DFT-LDA run on tetragonal Al2PSb (I-42d) finished: mean atomic volume = 24.0 Å3/atom
r2SCAN+D3(BJ) run on rhombohedral GeSbSe3 (R-3), +1% strain along [1-100], no Poisson relaxation finished: calculated electronic band gap = 0.34 eV
DFT-LDA run on orthorhombic Ba4SeTe3 (Pmmm) finished: calculated minimum direct energy gap = 1.322 eV
r2SCAN+D4 run on rhombohedral In3Al2AsSb4 (R3m), (0001) plane strained biaxially by -1% finished: mean atomic volume = 30.7 Å3/atom